First-principles data

1. Sr2Au2Bi in Cmmm: r2SCAN lattice parameter a 4.743 Å, lattice constant b 15.46 Å, c-axis lattice parameter 3.885 Å, density 9.072 g/cc, average nearest-neighbor distance ⟨dNN⟩ 3.051 Å, minimum nearest-neighbour distance for Au 2.797 Å
2. FeCoPt in P6_3/mmc, #194, at 1.5 gigapascals: mBEEF net magnetic moment μ 1.7 Bohr magnetons per atom
3. HfTiBr6 in P-31m: r2SCAN+D3(BJ) (remark: doubtful: the cell's symmetry or starting geometry may have kept it from a lower structure) distance from titanium to the closest atom in its first coordination shell 2.603 Å, distance from titanium to the furthest atom in its first coordination sphere 2.603 Å
4. ordered SrSe0.25Te0.75 in Cmmm, #65: PBEsol compression modulus 38 GPa